According to HSE06-D3(BJ)//r2SCAN+rVV10, the etch step (*O)3Si(CH3) + H2O(g) → (*O)2Si(CH3)(OH) + *OH (H2O breaking the Si-O back bond) on α-cristobalite SiO2(101) with 4.9 single silanols per nm² (1.63 nm² cell) (remark: r2SCAN+rVV10 missed its lab check on barriers) has an activation barrier (from the adsorbed state) of 2.09 eV, a transition-state energy (relative to the separated reactants) of 1.52 eV and a reverse barrier of 1.51 eV.